Computed values

NaLi3CuAgSb2 (space group Pmm2); r2SCAN+rVV10; shear modulus 32 GPa; E 79 GPa
Y2Os3Cu (space group R-3m); DFT-r2SCAN; mean atomic volume 17.5 Å^3/atom
B20 CoSi (space group P213); DFT-r2SCAN; width of the hyperbolic energy window 0.00 eV; chroma in the L*a*b* color space 3; L* value 72; CIELAB a* -3; b* color value (+ yellow, − blue) 1; solar absorption efficiency of a flat surface 54 %
Sr₃PbHf₄Ge₄O₂₀ (space group No. 3); DFT-HSE06; calculated E_g (with SOC) 5.01 eV
BiInS₂ (space group No. 166); optB86b-vdW; formation enthalpy -0.42 eV per atom
Zr8Re (space group C2/m); Eliashberg theory (on r2SCAN's linear response, with PBEsol's spin-orbit correction); electronic heat capacity coefficient calculated with r2SCAN, after any correction for spin-orbit interaction 32.87 mJ/(mol K²); superconducting transition temperature from anisotropic Eliashberg theory in r2SCAN, including any correction for spin-orbit coupling 4.1 K; λ_e-ph 0.71; isotropic Eliashberg T_c 3.9 K; superconducting gap variation across the Fermi surface (r2SCAN, SOC-corrected where applicable) 20 %; clean-limit London penetration depth (r2SCAN, with any spin-orbit correction) 89 nm
Pd₃ZnIn₄ (space group No. 229); r2SCAN+rVV10; shear modulus 21.2 GPa; E 59.9 GPa
Cs5Tl3Ni8Cr12O48 (space group R3); r2SCAN+U; shear modulus 36 GPa; E 89 GPa
Ti₈ON₄ (space group No. 115); phonons alone in r2SCAN, at 300 K; r2SCAN electron mean free path at room temperature, including any spin-orbit correction 2.5 nm; phonon contribution to the electrical resistivity at room temperature 85.75 μΩ cm
Y₃Ta₃OsIr₄PtSb₆ (space group No. 189); DFT-r2SCAN; mean atomic volume 20.2 Å^3/atom
PbGdFeTiO6 (space group P21), (001) surface; DFT-r2SCAN; γ_surf 0.66 J/m²
Mg₄FeO₅ (space group No. 11); PBEsol+U; ε_∞ 3.52; wavenumber of the softest optical phonon -52 cm⁻¹; ω_max(Γ) with LO–TO splitting 679 cm⁻¹
GePo (space group No. 198); DFT-HSE06; calculated smallest direct gap 0.87 eV
TiPtSi (space group No. 216); r2SCANh; net magnetization 0.00 Bohr magnetons per atom
Hf4WO11 (space group C2), temperature: 300; Boltzmann equation in the hybrid HSE06; orientationally averaged κ_ph at room temperature from the BTE with HSE06 force constants 6.42 W m⁻¹ K⁻¹; HSE06 lattice thermal conductivity along the least conductive direction at room temperature 4.08 W m⁻¹ K⁻¹; lattice thermal conductivity anisotropy κ_max/κ_min at room temperature (HSE06) 2.4; mean relative phonon linewidth at room temperature (HSE06) 1.9 %; off-diagonal share of the lattice thermal conductivity at room temperature in an HSE06 BTE calculation 5.88 %
Sc3AlB (space group Pm-3m); DFT-r2SCAN; formation enthalpy -0.34 eV per atom
TlMg₂SbO₆ (space group No. 146), wavelength: 266, thickness: 1000, diameter: 30, bias: 2, gap: HSE06, bands: semilocal; a photodiode's simulation (drift-diffusion, with HSE06's gap and AMSET on r2SCAN's bands); photodetector bandwidth 15.99 GHz; QE at 266 nm 100 %; efficiency-bandwidth product 15.99 GHz; J_sat 1886.5 A/cm²
ZnSc₈Hf₆N₁₅ (space group No. 160); DFT-r2SCAN; ρ 8.19 g/cm^3; formation energy with respect to competing phases 32 meV/atom; E_coh 6.79 eV per atom; N(E_F) 0.18 per eV per atom
Ni9In6Ga2Sn (space group P6/mmm); DFT-r2SCAN; r2SCAN square-wire resistivity ρ (w = 8 nm, T = 300 K) 8.3 μΩ cm
NbSb₃O₇ (space group No. 2); DFT-HSE06; formation enthalpy -1.70 eV per atom
MgTiF6 (space group R-3); DFT-r2SCAN; formation enthalpy -3.79 eV per atom
NdMnB4 (space group Pbam), (121) surface; DFT-r2SCAN; vacuum work function 3.30 eV
Ag₃Au₃Ta₂Te₈ (space group No. 160); r2SCAN+rVV10; net magnetization 0.00 Bohr magnetons per atom
Sr₃LaBi₃ (space group No. 198), temperature: 600, carriers: electrons, doping: 19; DFT-r2SCAN; AMSET electron mobility along the second-best axis at 600 K 3 cm²/Vs; fraction of electron scattering due to polar phonons in the pure crystal at 600 K 96 %; polar optical phonon scattering rate of electrons in the pure crystal at 600 K 232.2 per ps; electron mobility at n = 10¹⁹ cm⁻³ and 600 K (AMSET) 3 cm²/Vs; AMSET n-type conductivity at 600 K for n = 10¹⁹ cm⁻³ 4 S/cm; AMSET power factor at 600 K and optimal electron doping along the most favourable axis 8.7 μW/(cm K²)